DFT results

## Cd4Sb2S (space group I4/mmm)
PET-MAD-S 1.6 (machine-learned potential) results
V/N: 27.8 A^3/atom

## NbGeC2 (space group P3m1), fixed NbSiC2 cell
GGA-PBEsol results
electronic DOS in a window of about ±0.4 eV centered on the Fermi energy: 0.329 states/eV per atom